Simulation summary

GaN (P6_3mc), threading edge dislocation (TED), Burgers vector 1/3⟨11-20⟩, line along [0001], glide plane (1-100), core structure: 5/7 ring, dipole array with cores 17 Å apart / DFT (r2SCAN) (remark: not checked against measurements) / shortest Ga-N bond length at the dislocation core: 1.87 Å / max. Ga-N bond length (dislocation core): 2.10 Å / d_Ga-Ga (core): 2.23 Å / d_N-N (core): 1.57 Å